First-principles data

Crystal & Space group & Case & Functional & Remark & Result \\
\hline
TiN(111) with a full monolayer of O at the next-layer N lattice sites and 1/3 ML H bonded to O & - & reaction O-H* + Ru(tmm)(CO)3 → O-Ru(CO)3(tmm·H)* (Ru(tmm)(CO)3 = tricarbonyl(trimethylenemethane)ruthenium) at a full inhibitor layer of trimethoxy(propyl)silane (bound by Si(nPr)(OMe)3 + H* → SiC5H13O2* + CH4O; 1.8 per nm²), less one molecule per cell,, in-plane cell area 1.62 nm² & rev-vdW-DF2//r2SCAN+rVV10 & not checked against measurements; from a constrained structure, not a true saddle & transition-state energy referenced to the reactants at infinite separation -0.22 eV; activation barrier from the adsorbed state 0.46 eV; transition-state energy difference between the inhibited and uninhibited surfaces (inhibited − uninhibited, each at its best site) -1.15 eV \\
FeAl & Pm$\bar{3}$m & slip by 1/2[11$\bar{1}$] on the (112) plane & r2SCAN & not checked against measurements & γ$_{usf}$ with in-plane atomic positions held fixed and relaxation along the plane normal 1195 mJ/m²; normalized displacement at the GSFE curve maximum, with atoms relaxed only normal to the fault plane 0.5; ideal shear strength (atoms relaxed only normal to the slip plane) 17.14 GPa; GSFE at full slip (normal relaxation only) 449 mJ/m² \\
adsorbate-free W(110) surface & - & ordered monolayer of the amine C10H6F17N (R-NH2 → RNH2*, R = 1H,1H,2H,2H-perfluorodecyl), 2.83 × 10¹⁴ molecules/cm², 1 per cell & BEEF-vdW on rev-vdW-DF2 geometries & not checked against measurements & per-molecule reaction energy ΔE$_r$ (from the uncoated surface and gaseous reactant, ΔE$_r$ < 0 favorable) -1.82 eV; bare-substrate work function 5.07 eV \\
hydroxylated m-HfO$_2$($\bar{1}$11) slab with 2.3 singly coordinated and 2.3 bridge-bonded OH groups per nm² of surface & - & O atom (bonded to C, and to Hf of the surface) of intact adsorbed MeCHO, surface coverage 0.76 nm⁻² & PBEsol ΔSCF on r2SCAN+rVV10 geometries & its lab check passed, but had no case like this; a bond of the surface opens & O 1s BE (vs. E$_{vac}$ of the adsorbate-free surface, one-point calibration to experiment) 535.79 eV; E$_B$(O 1s) − E$_B$(substrate O 1s) 0.44 eV \\
the reaction CH3N(CH2)CH3* + O* → CH3N(CH2)CH2* + OH* on Mo(110) & - & - & optB88-vdW//rev-vdW-DF2 & the same calculation in rev-vdW-DF2 missed its lab check & E$_a$ relative to separately adsorbed reactants 1.40 eV \\
SiF$_3$-OSiH$_3$ + NH$_4$⁺/F⁻ (aqueous Si–O cleavage, SiO$_2$ cluster model) & - & 3 extra explicit H2O, [preassociated etchant] = 1 M, associative mechanism & PBE0-D3(BJ)/SMD//B3LYP-D4 & this method missed its lab check & free energy of the pre-reaction complex with respect to the isolated reactants at 25 °C 34.7 kJ mol⁻¹; ΔG of the first intermediate (adduct) vs. separated reactants at 25 °C -22.7 kJ mol⁻¹; free energy of the second transition state (formation of the Si–O bond) relative to the isolated reactants at 25 °C -2.0 kJ mol⁻¹; ΔG(IM2) relative to isolated reactants (adduct, T = 25 °C) -14.3 kJ mol⁻¹; free energy of the third transition state (3 hydrogen transfers) relative to the isolated reactants at 25 °C 12.3 kJ mol⁻¹; Gibbs free energy of the third intermediate (adduct) relative to the separated reactants at 25 °C 5.6 kJ mol⁻¹ \\
amorphous gallium-zinc oxide (2:1 Ga:Zn) & - & H atom (neighbours Ga at 1.58 Å (which has 3 O), Zn at 1.92 Å (3 O); nearest O at 2.53 and 2.62 Å) at an O vacancy holding one H (charge 0; as H on metal; the missing O was bonded to 2 Ga and 1 Zn; nearest metals Ga at 1.9 Å, Ga at 2.0 Å, Zn at 2.1 Å, Ga at 2.6 Å and Zn at 3.1 Å) & r2SCAN & a learned potential made the glass; this form is never the stable one in HSE06 & s-orbital spin population in the atom's PAW sphere 0.002 electrons \\
Al(N(CH3)2)(Me-amd) adsorbed on Al/Sc-terminated Al3Sc(111) & - & Me-amd: N,N'-dimethylacetamidinate & rev-vdW-DF2 & - & shortest bond between an Al atom of the adsorbate and an Al atom of the surface 2.70 Å; minimum adsorbate–surface Al–Sc distance 2.90 Å; minimum adsorbate–surface N–Sc distance 2.36 Å; max. Al-N bond length (adsorbate) 1.94 Å; max. C-N bond length (adsorbate) 1.48 Å; Al-C bond length of the adsorbed species 2.34 Å \\
aqueous half-reaction [Cu(NO3)(H2O)5]⁺ + e⁻ ⇌ [Cu(NO3)(H2O)3] + 2 H2O & - & ligand, in any protonation state: nitrate & r2SCAN-D4/SMD//B3LYP-D4 with no outer waters and a literature proton hydration energy & the same calculation in ωB97M-V/SMD missed its lab check; the method's mean absolute error on like measurements is 0.26 V & standard-state reduction potential referenced to SHE 0.22 V \\
hydroxylated (0001) surface of α-Al$_2$O$_3$ at a bridging OH coverage of 15.3 nm⁻² & - & gain peak (mostly the O-H stretch of hydrogen-bonded OH bonded to two Al and Hf) in the infrared difference spectrum (after less before, reacting groups only, field normal to the surface, 20 cm-1 line width) of the step O-H* + Hf(OMe)4 → O-Hf(OMe)3* + MeOH, 1.4 nm² per periodic cell & r2SCAN+rVV10 & not checked against measurements; the product may have lower forms & IR intensity increase ΔI per cell, as one line of the same peak height 1.8 km/mol \\
solid C2H6Cl3NOSi (SMILES CN(C)O[Si](Cl)(Cl)Cl) & - & crystalline molecular solid, P21/c symmetry, primitive-cell Z = 8 & PBE0-D4//rev-vdW-DF2 & the same calculation in rev-vdW-DF2 missed its lab check on differences between like compounds & static energy of sublimation ΔE$_{sub}$, phonons and molecular vibrations excluded 62.5 kJ mol⁻¹; latent heat of sublimation at 298 K, estimated by subtracting 2RT from the static energy 57.5 kJ mol⁻¹; ΔE$_{disp}$ (D4 part of the static sublimation energy) 66.3 kJ mol⁻¹ \\
freestanding (101)-oriented ZrO$_2$ thin film 8 cation layers thick, cut from the ferroelectric orthorhombic Pca2_1 phase & - & polar axis: c, cell: 1x2 (74 Å²), positive face: F⁻ added, negative face: F replaces O, 1 of each per cell & LDA on r2SCAN+rVV10 geometries & not checked against measurements & total energy of the corresponding bulk phase relative to the bulk m-phase (P21/c) 40.1 meV per cation; E$_{vac}$(P+ face) − E$_{vac}$(P− face) -0.12 eV \\
melt-quenched amorphous InGaZnO$_4$ (quench rate 270 K/ps) & - & O atom (bonded to 3 In and 1 Zn; 2.51 Å from the defect) at an O vacancy (charge +2; the missing O was bonded to 1 In, 1 Ga and 1 Zn; nearest metals Ga at 1.7 Å, Zn at 2.4 Å, In at 2.9 Å, Zn at 3.1 Å and In at 3.6 Å) & HSE06 on r2SCAN geometries & such values missed their lab check; a learned potential made the glass; the structure isn't a minimum in HSE06; the sign means little, as η is near 1 & ¹⁷O NMR quadrupolar coupling parameter C_Q 2.39 MHz \\
reaction TiI4* + Si* → TiI3* + SiI* on Si-terminated C54-TiSi2(111) & - & - & r2SCAN+rVV10//rev-vdW-DF2 & this method puts whole depositions too far uphill; the surface itself rearranges & reaction energy with each species adsorbed separately -0.54 eV \\
low quartz (SiO$_2$) & - & complex of a sodium interstitial defect and silicon-site boron, charge +1, C1 symmetry, local vibrational mode: the 4th highest of 4, in a phonon gap & r2SCAN & may lie within the host's longitudinal optical band & normalised kinetic energy distribution (KED) weight of the Si atom contributing 3rd most to the mode out of 3 nearby 0.07; fractional contribution to the mode kinetic energy from an O atom in the neighbourhood of the defect 0.03 \\
CH₃CCN(CH₃)CH₃* → N(CH₃)₂* + CH₃CC* on Al/Ni-terminated NiAl(110) & - & - & harmonic transition-state theory on optB88-vdW//rev-vdW-DF2 & the same calculation in rev-vdW-DF2 missed its lab check on barriers & log10 of the forward rate constant in s⁻¹ at 200 °C 8.9; log10 of the forward rate constant in s⁻¹ at 300 °C 9.8; log10 of the forward rate constant in s⁻¹ at 400 °C 10.4; log10 of the backward rate constant in site⁻¹ s⁻¹ at 300 °C and unit coverages 8.2; log₁₀ of the surface reaction probability per collision from the gas phase at 300 °C 0.0 \\
amorphous gallium-zinc oxide (1:2 Ga:Zn) & - & Zn atom (bonded to 4 O; 2.78 Å from the defect) at an O vacancy (charge 0; the missing O was bonded to 2 Ga and 2 Zn; nearest metals Ga at 1.6 Å, Ga at 1.7 Å, Zn at 2.6 Å, Zn at 2.8 Å and Zn at 3.3 Å) & HSE06 on r2SCAN geometries & such values missed their lab check; a learned potential made the glass; includes a lasting rearrangement of the glass & electric quadrupole interaction constant C_Q(⁶⁷Zn) 33.3 MHz \\
amorphous phase of In-Ga-Zn-O with 2:1:3 cation stoichiometry & - & O atom (bonded to 2 In and 2 Zn; to 2 In and 1 Zn without the defect; 3.13 Å from the defect) at an O vacancy holding one H (charge -1; as H on metal; the missing O was bonded to 2 In and 2 Zn; nearest metals Zn at 1.9 Å, In at 1.9 Å, Zn at 2.3 Å, In at 2.6 Å and Zn at 3.7 Å) & r2SCAN & not checked against measurements; a learned potential made the glass; it may ionize in a larger cell; metals trap two of the electrons, and in HSE06 such forms are almost never as stable as charge +1; without the cell's charged background, about 0.2 eV higher per unit of positive charge; with the core hole its sign may differ & initial-state ΔBE(O 1s) vs. the O mean in the defect-free film -0.25 eV; initial-state O 1s core-level shift (CLS) from the same atom's binding energy in the pristine structure -0.09 eV \\
monoclinic Ga$_2$O$_3$ & - & complex of a hydrogen interstitial defect and gallium-site magnesium, charge +1, spin 1/2, on the Ga site with 6 O at a mean 2.00 Å, about C1 symmetry, nucleus: Ga with 6 O at 1.93 to 2.11 Å, 2.11 Å from the atom with the most spin & r2SCAN on HSE06 geometries & - & ⁶⁹Ga nuclear quadrupole coupling eQV_zz/h 18.5 MHz; local spin population from Voronoi analysis -0.006 electrons \\
B4 ZnO & - & complex of oxygen-site nitrogen and oxygen-site nitrogen, charge +1, spin 1/2, about C1 symmetry, nucleus: Zn with 2 O at 1.98 to 2.00 Å, 1 N at 2.10 Å and 1 Zn at 2.57 Å, 2.81 Å from the atom with the most spin & PBEsol on HSE06 geometries & this charge is never the stable one; the isotropic part lacks core polarization & ⁶⁷Zn Fermi contact parameter a 22.0 MHz; ⁶⁷Zn anisotropic hyperfine constant b (A∥ = a + 2b) 4.91 MHz \\
dissociation of adsorbed CH$_2$C(O)CHC(CH$_2$)O into adsorbed CH$_2$CCHC(CH$_2$)O and an adsorbed O atom on Si-terminated PtSi(011) (axes b < a < c) & - & - & rev-vdW-DF2 & this method missed its lab check; the barrier may be too low, as DFT didn't follow the whole path & E$_a$ from the adsorbed reactant 1.60 eV \\
the gas-phase reaction CoCp(chd) → CoCp + chd & - & chd: 1,3-cyclohexadiene & a collision-limit estimate on CCSD(T)//PBE0-D3(BJ) & not checked against measurements; a large T1 diagnostic; the program warned about an electronic state & upper bound on log10(k∞/s⁻¹) at 200 °C -16.5; upper bound on log10(k∞/s⁻¹) at 300 °C -10.2; upper bound on log10(k∞/s⁻¹) at 400 °C -5.7 \\
a parallel bilayer of PtSe2 on ZrS2 in AbC BcA stacking & - & sites lettered from the bottom, anions in capitals, strained to a common lattice & rev-vdW-DF2 & not checked against measurements & calculated electronic band gap 0.44 eV \\
gas-phase reaction CoCp(CO)2 + Si(OH)(NH2)3 → Co(OSi(NH2)3)(CO)2 + CpH & - & second reactant: a molecular model of a silanol on nitride; surface modeled: silicon nitride & PW6B95-D3(BJ)//ωB97X-D3(BJ) & not checked against measurements; another of the model's groups binds in the highest saddle, which may lie too low; part of the path wasn't followed, so the barrier may be higher & H(TS) − H(separated reactants) at 298 K on the singlet (S = 0) surface 119.4 kJ mol⁻¹ \\